Computed values

[DFT-LDA] CdInGaGeN4 (I-4): hole eff. mass (directional harmonic avg.) = 0.216 m_e
[HSE] CoGa2 (Cmcm), (0 0 1) face, 6.9 Å thick film (remark: doubtful: it includes the strain energy of another functional's geometry): surface energy per unit area = 1.40 J/m^2
[HSEsol] ordered In0.5Al0.5Se (C2/c), (0 0 1) face, 12.3 Å thick film: computed band gap = 1.60 eV
[r²SCAN+rVV10] RhTeBr (R3m): hole eff. mass (directional harmonic avg.) = 1.554 m_e, VRH shear modulus G = 17.23 GPa, polycrystalline Young's modulus (Hill) = 44.22 GPa, second-order elastic constant C11 = 95.63 GPa, second-order elastic constant C12 = 37.06 GPa, second-order elastic constant C13 = 14.38 GPa
[PET-MAD-S 1.6 (machine-learned potential)] Nb3Ge (Cmcm): θD^el = 276.4 K [lab value: Nb3Ge (amorphous): Debye temperature 220 K (approximate value)]
[BEEF-vdW] Cu2SiSeTe2 (Cmc2_1), (0 1 0) face, 10.5 Å thick film (remark: doubtful: it includes the strain energy of another functional's geometry): surface energy per unit area = 0.28 J/m^2
[GGA-PBEsol] IrRhZnAl (F-43m), (1 1 0) face, 4.2 Å thick film: DOS within ~0.2 eV of EF = 0.937 states/eV per atom
[GGA-PBEsol] Ti2AlC MAX phase, lithium-on-aluminum substitution, 1 of 8 replaced: DOS within ~0.4 eV of EF = 0.503 states/eV per atom
[r²SCAN+D3(BJ)] Hf2TiSe3Te3 (P3m1), neutral tellurium monovacancy (site 1 of 3), 36-atom supercell, referenced to the pure elements: energy of formation = 3.30 eV
[HSE] AlGeO3 (P-31m), (10-10) face, 12.6 Å thick film: valence band maximum below the vacuum level = 7.47 eV
[vdW-DF3-opt2] filled β-Mn-type Mo3Ni2N, neutral nitrogen monovacancy, 24-atom host supercell: DOS within ~0.4 eV of EF = 0.779 states/eV per atom
[PET-MAD-S 1.6 (machine-learned potential)] Sc5ZrSb6 (C2/m), (0 1 0) face, 6.1 Å thick film: surface energy per unit area = 1.17 J/m^2
[HSE12s] MgSi2O5 (Cmcm), (001) surface, 14.4 Å film (remark: doubtful: it includes the strain energy of another functional's geometry): surface energy per unit area = 0.93 J/m^2
[r²SCAN] PdZrF6 (R-3), neutral zirconium monovacancy, 32-atom host supercell (remark: doubtful: it relaxed to a cell whose proportions differ from the given one's by over 8%): DOS within ~0.4 eV of EF = 0.763 states/eV per atom
[DFT-LDA] PdNiZnIn (F-43m): computed band gap = 0.00 eV
[r²SCAN-L] Ag6SnSb (P-6m2): E_form = 0.04 eV atom⁻¹